{"formula": "gaseous As(OEt)⁻", "case": "doublet, anion of: ethoxoarsenic", "xc": "ωB97X-D3(BJ)", "interatomic distance d(As-O) [Å]": 1.864}
{"formula": "gaseous As(OMe)", "case": "name: methoxoarsenic", "xc": "ωB97X-D3(BJ)", "interatomic distance d(As-O) [Å]": 1.770}